DFT results

r²SCAN+rVV10 gives HfSnPt2Se8 (P2/m) (-1.5% biaxial strain in the (001) plane) a unit cell dimension a of 6.294 Å, a b of 3.706 Å, a c lattice constant of 12.09 Å, a crystal density of 7.766 g/cm^3, a mean nearest-neighbour distance of 2.551 Å and a distance from tin to the closest atom in its first coordination shell of 2.630 Å. rev-vdW-DF2+SOC predicts that U2Cu2In (P4/mbm) (remark: not the ground state) has a total magnetic moment per atom of 1.0 μB per atom. WC predicts that Nb5Ag3 (C2/m, No. 12) has a formation energy of 0.3 eV atom⁻¹. PBEsol gives CoNiAl2 (Pmma, No. 51) (constrained to the RhNiAl2 lattice) a computed bandgap energy of 0.0 eV. PBEsol gives Ag2Ge4O9 (Pca21) a mean atomic volume of 12 A^3/atom. PBEsol gives ordered ZnSiP1.5Sb0.5 (C2, No. 5) (remark: without LO-TO splitting) a maximum zone-center phonon frequency (no LO-TO splitting) of 470 1/cm. WC predicts that LiAgCrO4 (I-4, No. 82) (+2.4% strain applied along the [001] axis) has a mean atomic volume of 14 A^3/atom. rev-vdW-DF2 predicts that Mo2VReS8 (Imm2, No. 44) has a formation energy of -1.0 eV atom⁻¹. r²SCAN predicts that D0a MoNi3 (+1.2% equibiaxial strain in (010)) has a maximum first-shell Ni–neighbour separation r_max of 2.594 Å and an ε_zz (z normal to the (010) plane) of -0.843 %. r²SCAN gives ordered Cd0.6Zn0.4Se0.8Te0.2 (R3m, No. 160) a bulk modulus of 52 GPa. vdW-DF2 gives PtIn2GeO6 (R3, No. 146) (+1.2% strain applied along the [0001] axis) a mean atomic volume of 14 A^3/atom. PET-OMat-S (machine-learned potential) predicts that CoPt6Ni (P4/mmm) has a C44 of 97.50 GPa, a ν_H of 0.340, a longitudinal sound speed in the polycrystalline material of 4.195 km s⁻¹, a transverse sound velocity v_t of the polycrystalline aggregate of 2.066 km s⁻¹ and a Debye temperature (elastic) of 282.8 K.